Computed values

1. Sn4Ir3NiMg2 [P-4m2]: r2SCAN Sn 5p orbital occupancy per atom 2.9, occupied Sn 5p band center relative to the Fermi level -4.05 eV
2. Ag4Mg2La [I4/mmm]: r2SCAN La 5d orbital occupancy per atom 2.6, occupied La 5d band center relative to the Fermi level -2.22 eV, La 4f orbital occupancy per atom 0.2, occupied La 4f band center relative to the Fermi level -1.98 eV, Ag 4d orbital occupancy per atom 9.8, occupied Ag 4d band center relative to the Fermi level -5.13 eV
3. Ta8Sr20O39 [P1]: r2SCAN Ta 5d orbital occupancy per atom 2.5, occupied Ta 5d band center relative to the Fermi level -7.23 eV, O 2p orbital occupancy per atom 5.1, occupied O 2p band center relative to the Fermi level -5.93 eV
4. C9H12N6O5 [P-1]: r2SCAN+rVV10 N 2p orbital occupancy per atom 3.5, normalized first moment of the occupied N 2p projected density of states about the VBM -5.40 eV